{"compound": "amorphous HfO2 with 6.7 OH per nm²", "system": "reaction O-H* + HfCp(OMe)3 → O-Hf(C5H5)(OMe)2* + MeOH (HfCp(OMe)3 = (cyclopentadienyl)trimethoxohafnium) at a full inhibitor layer of butanethiol (bound by BuSH + OH* → C4H9S* + H2O; 3.3 per nm²), 1.19 nm² cell", "method": "optB88-vdW//r2SCAN+rVV10", "remark": "not checked against measurements; a surface atom is drawn up, over an unknown barrier; one patch of a glass that a learned potential made", "reaction energy from the separated reactants to the adsorbed products [eV]": -0.17, "energy of the separated products relative to the separated reactants [eV]": 0.51}
{"compound": "hydroxylated monoclinic ZrO2(-111), with 4.5 bridging OH per nm², carrying the product of O-H* + MoO2Br2 → O-MoO2Br* + HBr", "system": "H2 adsorbed, 1.33 nm² cell", "method": "HSE06-D3(BJ)//r2SCAN+rVV10", "remark": "not checked against measurements", "molecular adsorption energy (negative if bound) [eV]": -0.20}
{"compound": "bare (0001) face of cobalt", "system": "reaction C2H3O2* + H2O → AcOH + OH* at a full inhibitor layer of acetic acid (bound by AcOH → C2H3O2* + ½ H2; 6.8 per nm²), lateral cell area: 1.47 nm²", "method": "rev-vdW-DF2//r2SCAN+rVV10", "remark": "r2SCAN+rVV10 missed its lab check on layers' densities and losses; other bonds change too", "energy of the separated products relative to the separated reactants [eV]": 0.03}
{"compound": "Mo native oxide, modeled as a-MoO3 with 4.1 OH/nm²", "system": "reaction Mo(C6H6)2 → Mo(C6H6)* + C6H6, lateral cell area: 1.46 nm²", "method": "r2SCAN+rVV10", "remark": "this method missed its lab check on barriers; a higher saddle may lie on the way; a lower path may exist; from a constrained structure, not a true saddle; its electronic state is in doubt; one patch of a glass that a learned potential made; other bonds change too; the path was followed in a higher electronic state", "surface reaction barrier starting from the adsorbed state [eV]": 1.31}
{"compound": "0.50 ML O/W(110) in the (2×1) phase (3-fold hollow sites)", "system": "reaction Ru(EtCp)2 → C14H17Ru* + H* (by C-H scission, on the surface's metal atoms; Ru(EtCp)2 = bis(ethylcyclopentadienyl)ruthenium), at a gas pressure of 10 Pa, in a 1.13 nm² simulation cell", "method": "transition-state theory on r2SCAN+rVV10", "remark": "this method missed its lab check on sticking probabilities; assumes that the H is carried off", "log10 of the site-normalized net reaction rate in s⁻¹ at 150 °C, with competing channels neglected": 4.2, "log10 of the site-normalized net reaction rate in s⁻¹ at 250 °C, with competing channels neglected": 3.9, "log10 of the site-normalized net reaction rate in s⁻¹ at 350 °C, with competing channels neglected": 3.4, "log10 of the site-normalized net reaction rate in s⁻¹ at 450 °C, with competing channels neglected": 2.9}
{"compound": "amorphous SiO2 film surface with an areal OH density of 4.1/nm²", "system": "H2O adsorbed on a full inhibitor layer of CF3COOH (bound by CF3COOH + OH* → C2O2F3* + H2O; 3.4 per nm²), lateral cell area: 1.45 nm²", "method": "rev-vdW-DF2//r2SCAN+rVV10", "remark": "r2SCAN+rVV10 missed its lab check on layers' densities and losses; one patch of a glass that a learned potential made; the slab has a lower form", "molecular adsorption energy (negative if bound) [eV]": -0.56}
{"compound": "clean CoSi2(111) whose top three atomic planes are Si, Co and Si, in that order", "system": "tricarbonyl(trimethylenemethane)ruthenium adsorbed on a full inhibitor layer of (dimethylamino)trimethylsilane (bound by SiMe3(NMe2) → SiC5H14N* + H*; 2.7 per nm²), less one molecule per cell,, lateral cell area: 1.10 nm²", "method": "transition-state theory on rev-vdW-DF2//r2SCAN+rVV10", "remark": "not checked against measurements; with estimated vibrations", "Arrhenius activation energy of molecular desorption at 250 °C [eV]": 0.53, "log10(k_des/s⁻¹) for molecular desorption at 150 °C": 11.2, "log10(k_des/s⁻¹) for molecular desorption at 250 °C": 12.4}
{"compound": "clean TiN(100) surface", "system": "reaction [C2H5S2]* + MoCl5 → Cl* + [C2H5S2]MoCl4* at a full inhibitor layer of 1,2-ethanedithiol (bound by ethanedithiol → C2H5S2* + ½ H2; 3.4 per nm²), less one molecule per cell,, at a gas pressure of 10 Pa, in a 1.78 nm² simulation cell", "method": "transition-state theory on r2SCAN+rVV10", "remark": "not checked against measurements; from a constrained structure, not a true saddle; no saddle was found; the reference layer relaxed to a lower form; with estimated vibrations", "log10(r_fwd / s⁻¹) per site at 400 °C, reverse reaction neglected": 4.1}
{"compound": "model Mo native-oxide surface (amorphous MoO3, 4.1 OH sites/nm²) with respect to amorphous SiO2 (4.1 OH sites/nm²)", "system": "initial uptake of (1-ethyl-1,4-cyclohexadiene)(ethylbenzene)ruthenium with no inhibitor, precursor partial pressure 10 Pa", "method": "transition-state theory on optB88-vdW//r2SCAN+rVV10 (no better than guessing on published processes)", "remark": "r2SCAN+rVV10 missed its lab check on sticking probabilities; first steps on ideal surfaces, not a film's selectivity; one patch of a glass that a learned potential made; the reference surface relaxed to a lower form; the slab has a lower form; this approach missed its lab check on selectivity; uptake on SiO2 is rough; uptake on oxidised Mo may be too high", "orders of magnitude in uptake-rate ratio, oxidized Mo over SiO2, at 150 °C": 0.9}
{"compound": "bare (111) face of platinum", "system": "HfCl4 adsorbed on a full inhibitor layer of pyridine (bound by pyridine → C5H4N* + ½ H2; 4.2 per nm²), less one molecule per cell,, lateral cell area: 1.67 nm²", "method": "transition-state theory on optB88-vdW//r2SCAN+rVV10", "remark": "not checked against measurements; it binds more strongly between the inhibitors; rates may be too high at low temperature; with estimated vibrations", "Arrhenius activation energy of molecular desorption at 250 °C [eV]": 0.85, "log10(k_des/s⁻¹) for molecular desorption at 150 °C": 7.0, "log10(k_des/s⁻¹) for molecular desorption at 250 °C": 8.9, "log10(k_des/s⁻¹) for molecular desorption at 350 °C": 10.3}
{"compound": "Si(100)-(2×1), with one NH2 and one H on each dimer, and every NH2 on the same side of the row versus amorphous SiO2 with 4.1 OH per nm²", "system": "initial uptake of tricarbonyl(trimethylenemethane)ruthenium with no inhibitor, precursor at 10 Pa", "method": "transition-state theory on r2SCAN+rVV10 (no better than guessing on published processes)", "remark": "this method missed its lab check on sticking probabilities; first steps on ideal surfaces, not a film's selectivity; one patch of a glass that a learned potential made; the limits are for a further step that takes 1 s or no time; the reference surface relaxed to a lower form; the slab has a lower form; this approach missed its lab check on selectivity", "lower bound of log10(rN-Si/r_SiO2) at 150 °C": -11.1, "lower bound of log10(rN-Si/r_SiO2) at 250 °C": -9.2, "lower bound of log10(rN-Si/r_SiO2) at 350 °C": -7.4, "upper-bound log10 rate selectivity, uptake on nitrided Si over uptake on SiO2, at 150 °C": -5.5, "upper-bound log10 rate selectivity, uptake on nitrided Si over uptake on SiO2, at 250 °C": -2.9, "upper-bound log10 rate selectivity, uptake on nitrided Si over uptake on SiO2, at 350 °C": -0.3}
{"compound": "wurtzite CoO(0001) with 5.7 bridging OH per nm² (a model of cobalt's native oxide)", "system": "reaction O-H* + Ru(PhEt)(Et-chd) → O-Ru(PhEt)(Et-chd·H)* (Ru(PhEt)(Et-chd) = (1-ethyl-1,4-cyclohexadiene)(ethylbenzene)ruthenium), 1.40 nm² cell", "method": "r2SCAN+rVV10", "bond distance of the new H-C bond in the final state [angstrom]": 1.10, "bond distance of the new Ru-O bond in the final state [angstrom]": 2.11}
{"compound": "amorphous Al2O3 film surface with an areal OH density of 7.2/nm²", "system": "MoCl5 adsorbed on a full inhibitor layer of 1,2-ethanedithiol (bound by ethanedithiol + OH* → C2H5S2* + H2O; 2.7 per nm²), lateral cell area: 1.11 nm²", "method": "r2SCAN+rVV10", "remark": "one patch of a glass that a learned potential made; the reference layer relaxed to a lower form; the slab has a lower form", "nearest-neighbour distance from the molecule's Mo to inhibitor S [angstrom]": 2.53, "elevation of the precursor's Mo above the highest non-hydrogen atom of the undisturbed layer [angstrom]": 0.3, "adsorbate net charge from Bader analysis [e]": -0.34}
{"compound": "hydrogen-terminated 4H-SiC(0001) surface with one H bonded to each topmost Si", "system": "reaction Ru(tmm)(CO)3 → Ru(tmm)(CO)2* + CO (Ru(tmm)(CO)3 = tricarbonyl(trimethylenemethane)ruthenium), lateral cell area: 0.98 nm²", "method": "optB88-vdW//r2SCAN+rVV10", "remark": "r2SCAN+rVV10 missed its lab check on barriers; on the hexagonally stacked one of this polytype's two terraces", "surface reaction barrier starting from the adsorbed state [eV]": 1.79, "transition-state energy relative to the separated reactants [eV]": 1.33}
{"compound": "bare Cu(111)", "system": "reaction SiH2(NEt2)2 → C8H21N2Si* + H* (by C-H scission; SiH2(NEt2)2 = bis(diethylamino)silane) at a full inhibitor layer of butanethiol (bound by BuSH → C4H9S* + ½ H2; 6.1 per nm²), less one molecule per cell,, 1.48 nm² cell, gas at 10 Pa", "method": "transition-state theory on rev-vdW-DF2//r2SCAN+rVV10", "remark": "not checked against measurements; an unconfirmed saddle; with estimated vibrations", "Arrhenius activation energy referenced to the adsorbed state at 250 °C [eV]": 2.33, "log10 of the first-order rate constant for reaction of the adsorbed species, in s⁻¹, at 250 °C": -10.2, "log10 kr (reverse reaction, kr in s⁻¹) at 250 °C": 9.0, "lg of the reactive collision probability at the surface at 250 °C": -24.7}
{"compound": "bare C54 TiSi2(001) surface", "system": "reaction C4H12NSi* + H2O → C4H13NSi + OH* at a full inhibitor layer of bis(dimethylamino)dimethylsilane (bound by SiMe2(NMe2)2 → SiC4H12N* + C2H6N*; 1.3 per nm²), lateral cell area: 1.57 nm²", "method": "r2SCAN+rVV10", "remark": "the slab has a lower form", "ZPE(TS) − ZPE(separated reactants) [eV]": -0.08}
{"compound": "bare Ru(0001)", "system": "(cyclopentadienyl)tris(dimethylamido)hafnium adsorbed on a full inhibitor layer of octylphosphonic acid (bound by OctPO3H2 → PC8H18O3* + ½ H2; 5.7 per nm²), less one molecule per cell,, 1.57 nm² cell", "method": "rev-vdW-DF2//r2SCAN+rVV10", "remark": "not checked against measurements; the reference layer relaxed to a lower form", "molecular adsorption energy (negative if bound) [eV]": -0.66}
{"compound": "amorphous WO3 with 4.1 OH per nm² (a model of tungsten's native oxide), carrying the product of O-H* + Ru(cymene)(chd) → O-Ru(chd)(cymene·H)*", "system": "reaction Ru(chd)(cymene·H)* + H2 → RuH(chd)* + cymene·H2 (with further changes of bonds), at a gas pressure of 10 Pa, in a 1.46 nm² simulation cell", "method": "transition-state theory on HSE06-D3(BJ)//r2SCAN+rVV10", "remark": "not checked against measurements; a lower path may exist; one patch of a glass that a learned potential made", "Arrhenius activation energy referenced to the adsorbed state at 250 °C [eV]": 1.04, "log10 of the first-order rate constant for reaction of the adsorbed species, in s⁻¹, at 250 °C": 1.2, "lg of the reactive collision probability at the surface at 250 °C": -10.9}
{"compound": "bare cubic TaN(100), distorted", "system": "tetrakis(dimethylamido)hafnium adsorbed on a full inhibitor layer of (dimethylamino)trimethylsilane (bound by SiMe3(NMe2) → SiC5H14N* + ½ H2; 1.9 per nm²), less one molecule per cell,, at a gas pressure of 10 Pa, in a 1.54 nm² simulation cell", "method": "transition-state theory on r2SCAN+rVV10", "remark": "not checked against measurements; the ideal slab's distortion is peculiar to this cell; with estimated vibrations", "log10 of the fractional coverage of physisorbed or chemisorbed intact molecules in equilibrium with the gas at 250 °C, not counting reactions": -5.2}
{"compound": "β-Si3N4(0001) with 6.0 OH and 6.0 NH per nm², carrying the product of O-H* + Ru(acac)2(CO)2 → O-Ru(acac)(CO)2* + Hacac", "system": "reaction Ru(acac)(CO)2* + H2 → RuH(CO)2* + Hacac, at a gas pressure of 10 Pa, in a 1.50 nm² simulation cell", "method": "transition-state theory on r2SCAN+rVV10", "remark": "not checked against measurements; the precursor's own reaction is doubtful; the slab has a lower form", "Arrhenius activation energy referenced to the adsorbed state at 250 °C [eV]": 0.75, "log10 A (s⁻¹), reaction from the adsorbed state, 250 °C": 12.7, "log10 of the first-order rate constant for reaction of the adsorbed species, in s⁻¹, at 250 °C": 5.5, "log10 kr (reverse reaction, kr in s⁻¹) at 250 °C": 4.1, "kB T² d ln k_des/dT for the gaseous product at 250 °C [eV]": 1.18, "log10(A_des / s⁻¹) for the gaseous product at 250 °C": 17.9}
{"compound": "hydroxylated (0001) surface of hexagonal La2O3 with 10.0 OH groups per nm²", "system": "reaction [C6H6N]* + MoO2Cl2 → Cl* + [C6H6N]MoO2Cl at a full inhibitor layer of aniline (bound by aniline + OH* → C6H6N* + H2O; 3.3 per nm²), at a gas pressure of 10 Pa, in a 1.20 nm² simulation cell", "method": "transition-state theory on r2SCAN+rVV10", "remark": "not checked against measurements; from a constrained structure, not a true saddle; the constraint may raise the top; the slab has a lower form; the surface has many forms, and lower ones may exist; with estimated vibrations", "Arrhenius activation energy referenced to the adsorbed state at 400 °C [eV]": 0.45, "log10 A (s⁻¹), reaction from the adsorbed state, 400 °C": 11.3, "log10 of the first-order rate constant for reaction of the adsorbed species, in s⁻¹, at 400 °C": 7.9, "lg of the reactive collision probability at the surface at 400 °C": -3.6}
{"compound": "disordered RuO2 layer on Ru(0001), with 3.8 OH per nm² (a model of ruthenium's native oxide)", "system": "reaction Zr(NMe2)4 → C8H23N4Zr* + H* (by C-H scission; Zr(NMe2)4 = tetrakis(dimethylamido)zirconium), lateral cell area: 1.57 nm²", "method": "r2SCAN+rVV10", "remark": "this method missed its lab check on barriers; includes a change of the surface's moments; includes a rearrangement of the surface; its electronic state is in doubt; one patch of a glass that a learned potential made", "surface reaction barrier starting from the adsorbed state [eV]": 1.51}